PBEsol on rescaled r2SCAN geometries predicts that cleavage fracture on a (100) plane decorated with Hf_Mo substitutional defects in Mo (space group Im3̄m) (Hf areal density 2.52 nm⁻², i.e. 1 per 4 in-plane primitive cells, uncharged cell, interlayer spacing 1.58 Å at the cut) (remark: not checked against measurements; may be of another magnetic state) has a change in the rigid work of separation per Hf atom (from the pure crystal's) of -0.85 eV, a peak traction (in rigid separation, estimated at r2SCAN's peak opening) of 40.2 GPa and a relative change in the peak traction (from the pure crystal's, estimated at r2SCAN's peak opening) of -4.7 %.